First-principles data

According to r²SCAN-L, substitutional tin on the antimony site (SnSb) in In₂Al₂P₃Sb (R3m) (1 out of 4) has a density of states within about 0.4 eV of the Fermi energy of 0.085 states/eV per atom.
At the r²SCAN-L level, S substituting for Br in ZrIBr2 (Cmcm) (1 in 16) shows a density of states within about 0.4 eV of the Fermi energy of 0.234 states/eV per atom.
According to vdW-DF-cx, substitutional gold on the platinum site (AuPt) (next to 8 Pt and 4 Y) in YCrPt₆ (P4/mmm) (1 out of 24) has a density of states within about 0.4 eV of the Fermi energy of 0.966 states/eV per atom, a spin polarisation near the Fermi level of 43.49 %, a M_tot per cell of 10.02 μB and a highest spin moment of any atom of 2.748 μB.
At the PBEsol level, a neutral native phosphorus interstitial (Pᵢ) in Ca₂MnPd₇P₃ (I4̄m2) (26-atom supercell) shows a density of states within about 0.4 eV of the Fermi energy of 0.443 states/eV per atom, a spin polarisation near the Fermi level of 7.24 %, a M_tot per cell of 8.918 μB and a highest spin moment of any atom of 4.072 μB.
At the HISS level, a neutral W vacancy in NbWGeSi3 (P4mm) (24-atom cell) shows a density of states within about 0.4 eV of the Fermi energy of 0.232 states/eV per atom.
At the HSEsol level, P substituting for Te in Hf2Te3 (R-3) (1 in 18) shows a density of states within about 0.4 eV of the Fermi energy of 0.354 states/eV per atom.
According to r²SCAN, a neutral missing nickel atom (VNi) in Ni₂HfGe₂ (I4/mmm) (25-atom supercell) has a density of states within about 0.4 eV of the Fermi energy of 0.544 states/eV per atom.
According to r²SCAN+SOC, substitutional zirconium on the titanium site (ZrTi) in Ti₃Zn₃N (Fd3̄m) (1 out of 12) has a density of states within about 0.4 eV of the Fermi energy of 0.685 states/eV per atom.